At the PBEsol+DMFT at 600 K with no U on the anions level, SrMnO3 (Pm-3m) (double counting: following, kelvin: 600) shows a proportion of states on the magnetic ions at the poorer edge of the DMFT band gap, defined as 0 if the gap is absent or set by a broad band of 49 %. According to PBEsol+DMFT at 600 K, Mn(OH)3 (manganese(III) hydroxide) (Cc) (double counting: following, kelvin: 600) has a proportion of states on the magnetic ions at the poorer edge of the DMFT band gap, defined as 0 if the gap is absent or set by a broad band of 66 %.